Calculated properties

adsorbed layer of N atoms on Co(0001), in-plane cell area 0.85 nm²; harmonic free energies on rev-vdW-DF2 (remark: not checked against measurements; rough, and ignores reactions); steady coverage at thermodynamic equilibrium under 10 Pa N2 at 200 °C: 0.0 per nm²; steady coverage at thermodynamic equilibrium under 10 Pa N2 at 300 °C: 0.0 per nm²; steady coverage at thermodynamic equilibrium under 10 Pa N2 at 400 °C: 0.0 per nm²